Computed values

Rh2In3 in P-3m1, trigonal
functional: DFT-r2SCAN
formation energy: -0.46 eV atom⁻¹

K2N3Br in P4/mbm
functional: PET-OMat-S (machine-learned potential)
formation energy: -0.76 eV atom⁻¹

Ca6SeTe2S3 in C2, monoclinic
functional: r2SCAN+D3(BJ)-ATM
formation energy: -2.27 eV atom⁻¹

Lu2PtAg in P4/mmm, tetragonal
functional: PET-OMat-S (machine-learned potential)
formation energy: -0.84 eV atom⁻¹

HfTiNbSn in P4mm
functional: DFT-r2SCAN
formation energy: -0.28 eV atom⁻¹

SrInAs in P3m1, trigonal
functional: DFT-r2SCAN
formation energy: -0.87 eV atom⁻¹

W2TiMoSe8 in Pmm2, orthorhombic
functional: rVV10
formation energy: -0.59 eV atom⁻¹

CsLiSO4 (cesium lithium sulfate) in F-43m, cubic
functional: vdW-DF2
formation energy: -2.03 eV atom⁻¹